Simulation summary

CoCaPN (P4/nmm, no. 129) by r2SCAN → EFG tensor eigenvalue V$_{zz}$ for Ca 0.34 ×10²¹ V/m², quadrupole asymmetry parameter for calcium 0.00, Ca quadrupolar coupling constant C$_Q$ (absolute value) 0.331 MHz, highest Ca NQR frequency 0.071 MHz, EFG tensor eigenvalue V$_{zz}$ for Co -2.49 ×10²¹ V/m², quadrupole asymmetry parameter for cobalt 0.00